According to DD-PBE0 on HSE06 geometries, the nitrogen-tin pair (NO–SnHf) in m-hafnium oxide (charge 0, spin 1/2, on the O site with 3 Hf at a mean 2.08 Å, about C1 symmetry, nucleus: N with 1 Sn at 2.06 Å and 2 Hf at 2.16 to 2.19 Å, part of the defect and with the most spin) (remark: this charge is never the stable one) has an a<sub>iso</sub>(¹⁴N) of 21.4 MHz, a ¹⁴N anisotropic hyperfine constant b (A∥ = a + 2b) of 38.4 MHz, a ¹⁴N NQCC of 5.64 MHz and a spin-up minus spin-down electron count in the atom's Voronoi cell of 0.882 electrons.
According to PBE0-D3(BJ)/SMD//B3LYP-D4 with no outer waters, the aqueous conversion of [Sn(C2H8NO)2(OH)2]²⁺ (distorted seesaw, singlet, ligand bound by 2 alcohol OH, protonated at amine N ×2 and coordinated alcohol O ×2) to [Sn(C2H7NO)(C2H8NO)(OH)]²⁺ (seesaw, singlet, ligand bound by 2 alcohol OH and 1 amine N, protonated at amine N and coordinated alcohol O ×2) (balanced by liquid water; ligand, in any protonation state: ethanolamine) (remark: not checked against measurements) has a standard-state Gibbs free energy change (25 °C) of 1.9 kJ mol⁻¹.
According to r²SCAN on r²SCAN+rVV10 geometries, Mo-site-doped 2H-MoSe<sub>2</sub> (P63/mmc) with an atomic ratio Tc/(Mo + Tc) of 4.17% (6.7×10²⁰ cm⁻³) (bulk, neutral dopants in a periodic supercell, pristine r2SCAN+rVV10 lattice constants, C2v site symmetry, SOC neglected) (remark: not checked against measurements; another form is close in energy, and other methods may prefer it) has a projection of the CBM state onto Tc of 8.2 % and an energy of the minority-spin conduction band edge relative to the majority-spin edge of -0.058 eV.
According to rev-vdW-DF2, an ordered monolayer of the carboxylic acid C13H26O2 (R-COOH → RCOO* + H*, R = dodecyl, H* on a surface anion) on clean rutile TiO<sub>2</sub>(110) slab (2-molecule cell, 5.23 molecules/nm²) (remark: this kind of calculation missed its lab check; sensitive to the slab's thickness; such changes were mostly too negative; not every molecule is bonded to the surface; protons moved, so the layer isn't quite the equation's product) has a work function change upon coating (vacuum level shift, no band bending) of -1.98 eV.